| Formula | Symmetry | Case | Theory | Formation energy [eV per atom] | experiment |
|---|---|---|---|---|---|
| NaSH | P21/m | - | DFT-r2SCAN | -0.81 | NaSH (trigonal, R-3m): formation enthalpy -236 kJ/mol (298 K) |
| sodium hexafluorobismuthate (NaBiF6) | No. 148 | - | DFT-PBE | -2.17 | - |
| CsKCo2O5 | No. 166 | - | DFT-r2SCAN | -1.33 | - |
| half-Heusler LiCaP | - | - | DFT-r2SCAN | -1.11 | - |
| CsCr3S5 | C2/m | - | DFT-PBE | -0.81 | - |
| K2MnPdF6 | No. 14 | - | DFT-HSE06 | -2.50 | - |
| Si2SeS3 | No. 8 | - | r2SCANh | -0.72 | - |
| TiMnFe | No. 63 | - | DFT-PBE | -0.27 | - |
| NO3Cl | Cmc21 | - | r2SCAN+D4 | -0.11 | - |
| ilmenite-type NiMnO3 | - | - | r2SCAN+rVV10 | -1.80 | - |
| YSbO4 | No. 13 | - | DFT-PBEsol | -2.44 | - |
| ThSnN3 | No. 55 | - | DFT-r2SCAN | -0.61 | - |
| Li4Pb | No. 166 | - | DFT-r2SCAN | -0.35 | Li4Pb (γ): formation enthalpy -176 kJ/mol, or -0.365 eV/atom |
| Cs2GeI2Br4 | C2/m | - | HSEsol | -1.08 | - |
| K2BeSnTe4 | I-42m | no spin | DFT-r2SCAN | -0.72 | - |
| LuHfBO5 | No. 15 | - | DFT-PBE | -3.04 | - |
| Eu2MgF6 | No. 147 | - | DFT-r2SCAN | -3.98 | - |
| C8H6O4S2 | P-1 | - | r2SCAN+D4 | -0.40 | - |
| Fr2Fe2U3O13 | R-3m | - | r2SCAN+U | -2.62 | - |
| NbO2I | No. 62 | - | DFT-r2SCAN | -2.17 | - |
| Lu2MnPd2 | Cmce | - | DFT-r2SCAN | -0.68 | - |
| NaAl(CN2)2 | R-3m | - | DFT-HSE06 | -0.42 | - |
| manganese(II) metasilicate (MnSiO3) | No. 62 | - | r2SCAN+U | -2.50 | MnSiO3 (rhodonite, P-1): formation enthalpy -1318 kJ/mol (298 K) |
| LuBiSe3 | No. 160 | - | r2SCAN+rVV10 | -1.23 | - |